When the reaction 4 MoOCl3(g) + 4 CO(g) → Mo(s) + 3 MoCl4(g) + 4 CO2(g) is calculated with rev-vdW-DF2 (remark: this method missed its lab check, putting depositions too far uphill), the reaction energy from total electronic energies is -2.79 eV, the Δ_rG at 200 °C, p_i = 1 bar for every gas is -1.04 eV, the Δ_rG at 300 °C, p_i = 1 bar for every gas is -0.73 eV and the Δ_rG at 400 °C, p_i = 1 bar for every gas is -0.43 eV.
When the reaction Ru(MeCp)2(g) + CH3CH(CH3)OH(g) → Ru(s) + CH3C(CH3)O(g) + 4 CH3CCH(g) is calculated with rev-vdW-DF2 (remark: this method missed its lab check, putting depositions too far uphill), the reaction energy from total electronic energies is 7.20 eV, the Δ_rG at 200 °C, p_i = 1 bar for every gas is 3.93 eV, the Δ_rG at 300 °C, p_i = 1 bar for every gas is 3.33 eV and the Δ_rG at 400 °C, p_i = 1 bar for every gas is 2.72 eV.